pair of bare Mo(110) and, as its reference, amorphous Ta₂O₅ with 4.7 OH/nm², initial uptake of MoO2Cl2 after the inhibitor ethanol (100 Pa; a layer with a one-molecule gap in each cell wherever it stays), under 10 Pa of precursor by transition-state theory on r2SCAN+rVV10 (no better than guessing on published processes) (remark: this method missed its lab check on sticking probabilities; first steps on ideal surfaces, not a film's selectivity; one patch of a glass that a learned potential made; the limits are for a further step that takes 1 s or no time; the slab has a lower form; this approach missed its lab check on selectivity; uptake on Mo(110) is rough; uptake on Ta2O5 is rough) => lower bound on log10 of the ratio of uptake rates, Mo(110) to Ta₂O₅, at 250 °C 0.0, lower bound on log10 of the ratio of uptake rates, Mo(110) to Ta₂O₅, at 400 °C 0.2, upper bound for the uptake rate on Mo(110) relative to that on Ta₂O₅, as log10, at 250 °C 1.3, upper bound for the uptake rate on Mo(110) relative to that on Ta₂O₅, as log10, at 400 °C 1.5